First-principles data

RPBE//rev-vdW-DF2 gives Al(CH3)2Cl adsorbed on Al-terminated γ-TiAl(110) precovered with 8.8 CH3 per nm² (1.37 nm² surface supercell) (remark: the same calculation in rev-vdW-DF2 missed its lab check on clean surfaces; the surface itself rearranges; the layer rearranges into a lower form than its reference; an adsorbed state may be short-lived; the layer has a lower arrangement that the search missed; the search may have missed a lower arrangement of the layer; may include a further rebuilding of the surface; the layer is metastable) an adsorption energy (negative if bound) of 1.49 eV.
RPBE-D3//r²SCAN+rVV10 gives acetic acid adsorbed on a free monolayer of MoSe2 (molecularly adsorbed at 0.66 per nm²) (remark: not checked against measurements) an adsorption energy (negative if bound) of -0.31 eV.
RPBE-D3//r²SCAN+rVV10 predicts that Mo(CO)6* on rutile TiO2(110) fluorinated with 5.2 on-top and 5.2 bridging F per nm² (molecularly adsorbed at 0.87 per nm²) (remark: not checked against measurements; the gap nearly closes, so it's sensitive to the cell and method; depends on the slab's thickness; the surface is metastable, as it has a lower form) has an adsorption energy (negative if bound) of -0.45 eV.
ωB97M-V//r²SCAN+rVV10 gives W(NtBu)2(NMe2)2 adsorbed on α-cristobalite SiO2(101) with 4.9 F per nm² (molecularly adsorbed at 0.61 per nm²) (remark: not checked against measurements) an adsorption energy (negative if bound) of -0.73 eV.
r²SCAN+rVV10//rev-vdW-DF2 gives Al(CH3CH(CH2)CH3)3 adsorbed on Al/Cu-terminated θ-CuAl2(101) (remark: the same calculation in rev-vdW-DF2 missed its lab check; some starts fell apart, so it may be short-lived) an adsorption energy (negative if bound) of -1.15 eV and a formation energy (against Al(s), CH4(g) and H2(g)) of 7.62 eV.
optB88-vdW//rev-vdW-DF2 predicts that chd adsorbed on Ru(0001) precovered with 5.9 Cl per nm² (1.02 nm² cell, chd: 1,3-cyclohexadiene) (remark: the same calculation in rev-vdW-DF2 missed its lab check on clean surfaces) has an adsorption energy (negative if bound) of -1.13 eV and a change in adsorption energy from the clean surface (positive if weaker) of 1.16 eV.
optB88-vdW//rev-vdW-DF2 predicts that Al(CH3)3* on Al/Rh-terminated RhAl(110) with Rh* preadsorbed at 15.8 nm⁻² (1.01 nm² surface supercell) (remark: the same calculation in rev-vdW-DF2 missed its lab check on clean surfaces; a bond is so stretched that an adsorbate may be little more than its pieces; an adsorbed state may be short-lived; it may split as it lands) has an adsorption energy (negative if bound) of -2.49 eV and a change in adsorption energy from the clean surface (positive if weaker) of -1.07 eV.
vdW-DF2 predicts that N2H4 adsorbed on bare Al(111) (coverage 0.91 per nm², intact) (remark: the same calculation in r2SCAN+rVV10 missed its lab check) has an adsorption energy (negative if bound) of -0.59 eV.
ωB97M-V//r²SCAN+rVV10 gives hexafluorobutadiene adsorbed on bare hexagonal La2O3(0001) (molecularly adsorbed at 0.83 per nm²) (remark: not checked against measurements; at best metastable, as a reacted form is lower in r2SCAN+rVV10) an adsorption energy (negative if bound) of -1.99 eV.
r²SCAN+rVV10//rev-vdW-DF2 predicts that CH3 on NiAl(110), Al/Ni-terminated, precovered with EtCp at 3.0 nm⁻² (1.64 nm² surface supercell) (remark: the same calculation in rev-vdW-DF2 missed its lab check on clean surfaces) has an adsorption energy (negative if bound) of -1.38 eV.
r²SCAN+rVV10//rev-vdW-DF2 gives O3(ads) on Rh(100) (remark: the same calculation in rev-vdW-DF2 missed its lab check; a stray imaginary mode, so a lower structure may lie near; some starts fell apart, so it may be short-lived) an adsorption energy (negative if bound) of -3.60 eV and a formation energy (against H2O(g) and H2(g)) of 5.66 eV.
HSE06-D3//r²SCAN+rVV10 gives Ti(NMe2)4 adsorbed on GaN(0001), with NH2 on three in four of the top Ga atoms and NH3 on the rest (molecularly adsorbed at 0.95 per nm²) (remark: not checked against measurements; the slab has an unscreened polarization field) an adsorption energy (negative if bound) of -0.74 eV.
HSE06-D3//r²SCAN+rVV10 predicts that SiMe3Cl adsorbed on Si(111), with one F on each top Si atom (molecularly adsorbed at 0.87 per nm²) (remark: not checked against measurements; an idealized termination) has an adsorption energy (negative if bound) of -0.31 eV.
HSE06-D3//r²SCAN+rVV10 predicts that Si2Cl6 on the hydroxylated (001) facet of monoclinic-phase HfO2 bearing 7.6 bridging OH nm⁻² (molecularly adsorbed at 0.95 per nm²) (remark: not checked against measurements; partly dissociated, with a bond stretched by over 18%) has an adsorption energy (negative if bound) of -2.46 eV.
HSE06-D3//r²SCAN+rVV10 gives CH4 adsorbed on bare diamond(100), with symmetric dimers (2×1) (coverage 0.99 per nm², intact) (remark: the same calculation in r2SCAN+rVV10 missed its lab check) an adsorption energy (negative if bound) of -0.15 eV.
r²SCAN+rVV10 gives EtOH adsorbed on hydroxylated monoclinic ZrO2(-111), with 2.3 terminal OH, 2.3 bridging OH and 2.3 H2O per nm² (molecularly adsorbed at 0.75 per nm²) (remark: not checked against measurements) an adsorption energy (negative if bound) of -1.22 eV.
RPBE//rev-vdW-DF2 gives CHCOH on the Al/Cu-terminated η2-CuAl(001) surface, with a the longest and b the shortest cell axis (remark: the same calculation in rev-vdW-DF2 missed its lab check) an adsorption energy (negative if bound) of -2.06 eV and a formation energy (against CH4(g), H2O(g) and H2(g)) of 3.58 eV.
RPBE//rev-vdW-DF2 predicts that SiH4 on CO-precovered (9.7 nm⁻²) Si-terminated tetragonal MoSi2(112) (1.24 nm² surface supercell) (remark: the same calculation in rev-vdW-DF2 missed its lab check on clean surfaces; the surface itself rearranges; an adsorbed state may be short-lived; the layer has a lower arrangement that the search missed; may include a further rebuilding of the surface) has an adsorption energy (negative if bound) of 0.30 eV and a change in adsorption energy from the clean surface (positive if weaker) of 0.19 eV.
HSE06-D3//r²SCAN+rVV10 predicts that EtSH adsorbed on InP(100)-(2×2), ending in P dimers with one H each (molecularly adsorbed at 0.72 per nm²) (remark: not checked against measurements) has an adsorption energy (negative if bound) of -0.65 eV.
RPBE//rev-vdW-DF2 gives Ni(CH2CHCH2)2 adsorbed on Ni-terminated δ-Ni2Si(100) (axes b < a < c) (remark: the same calculation in rev-vdW-DF2 missed its lab check) an adsorption energy (negative if bound) of -1.37 eV.
RPBE//rev-vdW-DF2 predicts that a Si2Cl6 adsorbate on Si-terminated Mo3Si(110) bearing 14.8 F atoms nm⁻² (1.35 nm² surface supercell) (remark: the same calculation in rev-vdW-DF2 missed its lab check on clean surfaces; the surface itself rearranges; the layer rearranges into a lower form than its reference; may include a further rebuilding of the surface) has an adsorption energy (negative if bound) of 0.23 eV.
RPBE//rev-vdW-DF2 predicts that HCOOH on Mo(110) with 1.7 preadsorbed (CH3)3CN per nm² (1.75 nm² surface supercell) (remark: the same calculation in rev-vdW-DF2 missed its lab check on clean surfaces) has an adsorption energy (negative if bound) of -0.64 eV.
rev-vdW-DF2//r²SCAN+rVV10 gives InMe3 adsorbed on amorphous Ta2O5 with 4.7 OH per nm² (molecularly adsorbed at 0.79 per nm²) (remark: not checked against measurements; partly dissociated, with a bond stretched by over 18%; distant slab atoms move, so it may depend on the cell's size; one small patch, and a learned potential made the glass; the surface is metastable, as it has a lower form) an adsorption energy (negative if bound) of -1.09 eV.
r²SCAN+rVV10//rev-vdW-DF2 gives AlCl3 adsorbed on Al-terminated RuAl(100) precovered with 11.2 CO per nm² (1.07 nm² cell) (remark: the same calculation in rev-vdW-DF2 missed its lab check on clean surfaces; it may split as it lands) an adsorption energy (negative if bound) of -0.34 eV.